Computed values

| crystal | system | method | remark | lowest segregation energy relative to the same kind of site in bulk NiSi (negative if bound) [eV] |
|---|---|---|---|---|
| Sn substituting for Si at the (110) twin boundary in MnP-type NiSi | 1.47 solute atoms per nm² | DFT (r2SCAN) | not checked against measurements | -0.12 |